Calculated properties

With DFT-PBE, we obtain for VCo2PtSi2 [P21/m] a mean atomic volume of 12.3 Å³/atom.
With AM05, we obtain for KCaZrNbO6 [F-43m] (remark: without LO-TO splitting) a highest-frequency Γ mode without LO–TO splitting of 890 cm-1.